DFT results

| crystal | system | theory | remark | result |
|---|---|---|---|---|
| BaZrO3 perovskite | (001) film at 0% biaxial strain, space group C2/m | DFT (LDA) | not checked against measurements; its symmetry isn't settled | deformation energy vs. the unstressed lattice 0.7 meV per formula unit; average in-plane stress (tensile positive) 0.5 GPa |
| rutile phase of TiO2 | (100) film at -0.5% biaxial strain, space group Pnnm | DFT (LDA) | not checked against measurements | deformation energy vs. the unstressed lattice 1.4 meV per formula unit; average in-plane stress (tensile positive) -1.6 GPa |
| rutile TiO2 | (111) film strained 50% of the way to the lattice of IrO2, space group C2/m | DFT (LDA) | not checked against measurements; its symmetry isn't settled | deformation energy vs. the unstressed lattice 9.1 meV per formula unit; average in-plane stress (tensile positive) -0.9 GPa; strain applied to the film plane via the basal-plane lattice parameter (tension positive) -1.23 %; in-plane strain ε∥ applied via c (> 0 for tension) 3.78 % |
| rutile TiO2 supercell (8 formula units) with 1 Si substituting for Ti | (101) film clamped to the lattice of SnO2, space group P1 | DFT (LDA) | not checked against measurements | deformation energy vs. the unstressed lattice 162.2 meV per formula unit; average in-plane stress (tensile positive) 11.8 GPa; strain applied to the film plane via the basal-plane lattice parameter (tension positive) 4.84 %; in-plane strain ε∥ applied via c (> 0 for tension) 10.27 % |
| BaSnO3 perovskite | (001) film at +3% biaxial strain, space group Fmmm | r2SCAN+rVV10 | not checked against measurements; its symmetry isn't settled | deformation energy vs. the unstressed lattice 120.0 meV per formula unit; average in-plane stress (tensile positive) 8.6 GPa |
| CaHfO3 perovskite | (111) film at 0% biaxial strain, space group P21/c | r2SCAN+rVV10 | not checked against measurements | deformation energy vs. the unstressed lattice 11.0 meV per formula unit; average in-plane stress (tensile positive) 1.6 GPa |
| Ruddlesden-Popper Sr5Ti4O13 | (001) film at +2% biaxial strain, space group Cmc21 | r2SCAN+rVV10 | not checked against measurements | deformation energy vs. the unstressed lattice 178.6 meV per formula unit; average in-plane stress (tensile positive) 4.6 GPa |
| RP Sr2TiO4 | (001) film at 0% biaxial strain, space group I4/mmm | DFT (LDA) | not checked against measurements | deformation energy vs. the unstressed lattice 0.0 meV per formula unit; average in-plane stress (tensile positive) 0.0 GPa |
| perovskite SrTiO3 with 1 Hf for Ti in 4 formula units | (001) film at +1% biaxial strain, space group P1 | DFT-PBEsol | not checked against measurements; for one orientation of the dopants | deformation energy vs. the unstressed lattice 16.1 meV per formula unit; average in-plane stress (tensile positive) 2.8 GPa |
| rutile phase of TiO2 | (101) film strained 25% of the way to the lattice of MoO2, space group P1 | r2SCAN+rVV10 | not checked against measurements; its symmetry isn't settled | deformation energy vs. the unstressed lattice 7.7 meV per formula unit; average in-plane stress (tensile positive) 3.6 GPa; strain applied to the film plane via the basal-plane lattice parameter (tension positive) 1.44 %; in-plane strain ε∥ applied via c (> 0 for tension) -1.44 % |
| Al-substituted rutile TiO2 (8-f.u. supercell, 2 Al_Ti, 1 oxygen vacancy) | lowest arrangement found, (110) film at -2% biaxial strain, space group Cm | DFT (LDA) | not checked against measurements | deformation energy vs. the unstressed lattice 40.6 meV per formula unit; average in-plane stress (tensile positive) -11.2 GPa |
| SrSnO3 perovskite | (111) film at 0% biaxial strain, space group Pnma | DFT (LDA) | not checked against measurements | deformation energy vs. the unstressed lattice 0.1 meV per formula unit; average in-plane stress (tensile positive) 0.3 GPa |